Calculated properties

N on O's site next to interstitial F in bixbyite In2O3 (Ia-3) (charge -1, spin 1/2, about C1 symmetry, nucleus: In with 5 O at 2.14 to 2.29 Å and 1 N at 2.18 Å, 2.18 Å from the atom with the most spin) was studied in HSE06 (remark: a lower, rearranged state exists; the isotropic part lacks core polarization), where its principal ¹¹⁵In hyperfine value (smallest in size) equals -160 MHz, its principal ¹¹⁵In hyperfine value (middle in size) equals -162 MHz and its principal ¹¹⁵In hyperfine value (largest in size) equals -171 MHz.

Within r2SCAN+rVV10, Cl-doped Rh(111)/bilayer graphene coincidence interface (most stable interstitial site, one solute atom per 0.81 nm², matched at 13:16 surface cells, rotated by 13.9°, graphene strained by -1.6% and -1.6%) (remark: not checked against measurements; an idealized interface, with no sites tried inside the graphene) is found to have a segregation energy from a substitutional site in bulk Rh (negative if bound) of -2.95 eV.

The reaction Mg-O + H2O → Mg-OH + H-O of one molecule with one Mg-O bond in glassy MgAl2O4 (single typical site, bond length 2.08 Å, first shell of target Mg: 5 O, of leaving O: 1 Al and 3 Mg, angles to the bond at O: 89°, 109°, 128°) was studied in transition-state theory on r2SCAN+rVV10 (remark: not checked against measurements; a learned potential made the glass; other bonds change too; the search is unsure in glasses with a metal; includes the molecule's move from another atom, where it may react more easily; no tunnelling or back reaction), where its log10 of the rate constant in s⁻¹ (once the molecule is beside the bond, 400 °C) equals 7.5 and its log10 of the rate constant in s⁻¹ (once the molecule is beside the bond, 900 °C) equals 9.9.

Within HSE06 ΔSCF on r2SCAN+rVV10 geometries, a Cl atom (bonded to As; one of 3 alike) of gaseous arsenic trichloride (AsCl3) (single molecule in vacuum) (remark: its lab check passed, but lacked some of these elements) is found to have a core-level Cl 2p3/2 binding energy (from the vacuum level, calibrated to one measured line) of 206.03 eV and a core-level Cl 2p3/2 binding-energy shift (relative to Cl bonded to H in gaseous HCl) of -1.36 eV.

One N2 molecule in densified amorphous SiO2 network (diffusion bottleneck of a single cell, in an Si7O7 ring, centered 1.93 Å from the closest atom of the guest-free glass, closest contact d(N–O) = 2.45 Å) was studied in r2SCAN on r2SCAN+rVV10 geometries (remark: not checked against measurements; the glass is a bond-switching model), where its barrier to permeation (highest point of the easiest path through the glass, relative to the free gas) equals 2.35 eV and its barrier to diffusion (highest point of the easiest path through the glass, relative to the lowest site) equals 2.07 eV.

A surface Ni atom (bonded to H and 4 Si, and to Al of the adsorbate; 0.2 Å above the adsorbate-free surface's top heavy atom) beside reacted AlMe3 (split into C2H6Al (on Ni and Si) and CH3 (on Si)) on clean NiSi(010) surface (indexed in Pnma with b as the shortest axis) (θ = 0.89 nm⁻²) was studied in PBEsol ΔSCF on r2SCAN+rVV10 geometries (remark: its lab check passed, but had no case like this; the thin slab distorts; the surface is metastable, as it has a lower form; other products may be lower), where its core-level Ni 2p3/2 binding-energy shift (relative to the substrate's own line) equals -0.39 eV.

Within r2SCAN, an O atom (bonded to 1 Ga and 2 Zn; 3.65 Å from the defect) at interstitial H (charge +1; as a hydroxyl; nearest metals In at 2.5 Å, Zn at 2.6 Å, In at 2.6 Å, Zn at 2.7 Å and Ga at 2.9 Å) in a-InGaZnO4 (low density, 5.53 g/cc) (remark: not checked against measurements; a learned potential made the glass; includes a lasting rearrangement of the glass; without the cell's charged background, about 0.2 eV higher per unit of positive charge; with the core hole its sign may differ) is found to have an initial-state O 1s binding-energy shift (relative to its element's mean in the defect-free film) of -0.11 eV and an initial-state O 1s binding-energy shift (relative to the same atom without the defect) of -0.04 eV.

Within r2SCAN on r2SCAN+rVV10 geometries, the reaction Si-O + H2O → Si-OH + H-O of one molecule with one Si-O bond in amorphous Si4O5N2 (mean over 3 typical bonds) (remark: barely checked against measurements; a learned potential made the glass; probably about 0.2 eV too low, to judge by coupled cluster on molecules; at some sites the attacked bond doesn't fully break; at some sites a higher saddle may lie on the way) is found to have a transition-state energy (relative to the free gas and the empty glass) of 1.81 eV and an activation barrier (from the molecule's lowest state beside the bond) of 1.99 eV.

Within optB88-vdW//rev-vdW-DF2, AlF adsorbed on Al/Rh-terminated RhAl(110) (remark: the same calculation in rev-vdW-DF2 missed its lab check) is found to have an adsorption energy (negative if bound) of -2.82 eV and a formation energy (against Al(s), HF(g) and H2(g)) of -2.97 eV.

Within ωB97M-V//r2SCAN+rVV10, the reaction Si3H8(g) + H* → SiH3* + Si2H6(g) (exchange with a surface group; the two bonds swap partners) at a surface Ge atom on H-covered Ge(110) (1.36 nm² cell) (remark: not checked against measurements) is found to have an adsorption energy before reaction (negative if bound) of -0.44 eV, a reaction energy (from the separated reactants to the separated products) of -0.34 eV, a reaction energy (from the separated reactants to the adsorbed products, before desorption) of -0.69 eV and a desorption energy of the gaseous product of 0.34 eV.

GeH4 on the bare molybdenum (110) surface (coverage 0.89 per nm², reacted: split into GeH (on Mo) and 3 × H (on Mo), 3 Ge-H bonds opened) was studied in vdW-DF2, where its shortest bond from adsorbate Ge to surface Mo equals 2.58 Å.

dissociative electron ionisation of an isolated SiHClBr2 molecule into SiHBr2⁺, atomic chlorine and 2 outgoing electrons was studied in B2GP-PLYP-D3(BJ)//ωB97X-D3(BJ) (remark: not checked against measurements), where its thermochemical threshold energy at 0 K equals 12.13 eV.

monoclinic (P21/c) HfO2 with Y on 6.25% of the cation sites and Nb on 6.25% of the cation sites (clamped to the polar phase's (001) plane at -2% biaxial strain, in its own lowest orientation, one quasi-random Hf28Y2Nb2O64 cell) was studied in r2SCAN (remark: not checked against measurements), where its shortest edge of the pseudocubic cell equals 4.942 Å, its middle edge of the pseudocubic cell equals 5.152 Å and its longest edge of the pseudocubic cell equals 5.373 Å.

Within rev-vdW-DF2//r2SCAN+rVV10, an inhibitor layer of butylphosphonic acid (bound by BuPO3H2 → PC4H10O3* + H*) on bare C54 TiSi2(001) surface (1.57 nm² supercell) (remark: r2SCAN+rVV10 missed its lab check on layers' densities and losses; sensitive to the site; the slab has a lower form) is found to have a saturation coverage (until sites run out or further molecules gain over 1.7 eV less than the first) of 3.8 molecules per nm².

Within DLPNO-CCSD(T)/CBS//B3LYP-D4 plus ωB97M-V/SMD solvation, the Si-Si cleavage reaction between F⁻(aq) and the SiH2F-SiH3 cluster model of silicon (3 additional explicit water molecules, 1 M etchant, associative mechanism) (remark: this method missed its lab check; the change with temperature is unreliable; rough, as its top isn't a saddle) is found to have a log10 of the Eyring rate per bond in s⁻¹ (80 °C, 1 mol/L of etchant) of 1.4.

Within r2SCAN+rVV10, clean MgO(100) with adsorbed SiH2Cl2 (molecularly adsorbed at 0.71 per nm²) (remark: a bond of the surface opens) is found to have a shortest bond from adsorbate Cl to surface Mg of 2.49 Å, a shortest bond from adsorbate Si to surface O of 1.68 Å, a largest change in Si-Cl bond length on adsorption of 0.269 Å and a largest change in Si-H bond length on adsorption of 0.005 Å.